Calculated properties

MgFeO2 [Pmmm] (under biaxial strain of -0.5% in the (001) plane) was studied in GGA-PBE (remark: doubtful), where its distance from oxygen to the furthest atom in its first coordination sphere equals 2.157 Å. MgZnO2 [Cm] (+1.5% uniaxial strain along [100]) was studied in GGA-PBE, where its distance from oxygen to the furthest atom in its first coordination sphere equals 2.028 Å and its mean transverse normal strain equals -0.476 %. GeO2 [C2/c] (under biaxial strain of -0.5% in the (001) plane) was studied in GGA-PBEsol, where its distance from oxygen to the furthest atom in its first coordination sphere equals 1.758 Å and its out-of-plane strain normal to (001) equals -0.010 %. Within GGA-PBEsol, Cu2HOI [Pnma] is found to have a distance from oxygen to the furthest atom in its first coordination sphere of 0.983 Å. LuTaO4 [P2/c] (+1.5% uniaxial strain along [100]) was studied in GGA-PBE (remark: doubtful: this method may have relaxed the cell to another structure than the given one), where its distance from oxygen to the furthest atom in its first coordination sphere equals 2.197 Å. α-FeSO4 [Cmcm] (uniaxial strain ∥ [100]: +1.2%) was studied in GGA-PBE, where its distance from oxygen to the furthest atom in its first coordination sphere equals 1.513 Å and its mean transverse normal strain equals -0.524 %. Within GGA-PBE, Li2GeO3 [Cmc21] is found to have a distance from oxygen to the furthest atom in its first coordination sphere of 1.967 Å. Within GGA-PBE, CdInAlO4 [Imma] (under biaxial strain of +3% in the (001) plane) is found to have a distance from oxygen to the furthest atom in its first coordination sphere of 2.254 Å and an out-of-plane strain normal to (001) of -3.538 %. Within GGA-PBEsol, Si2N2O [Cmc21] (+2% uniaxial strain along [001]) is found to have a distance from oxygen to the furthest atom in its first coordination sphere of 1.632 Å and a mean transverse normal strain of -0.229 %. HfGeO4 [Cmmm] (-3% biaxial strain in the (001) plane) was studied in LDA, where its distance from oxygen to the furthest atom in its first coordination sphere equals 2.025 Å and its out-of-plane strain normal to (001) equals 2.233 %. Ta2O5 [Pmmn] (under biaxial strain of +1% in the (100) plane) was studied in GGA-PBE, where its distance from oxygen to the furthest atom in its first coordination sphere equals 2.248 Å and its out-of-plane strain normal to (100) equals -0.756 %. WGe2SiO8 [Immm] (under biaxial strain of -2.4% in the (001) plane) was studied in GGA-PBE, where its distance from oxygen to the furthest atom in its first coordination sphere equals 1.998 Å and its out-of-plane strain normal to (001) equals 0.814 %.